r²SCAN+rVV10 predicts that Li₂EuIn₂Ge₂ (lithium europium indium germanide) (space group R3̄m) has a shear elastic modulus of 29.6 GPa and a Young's modulus E of 74 GPa.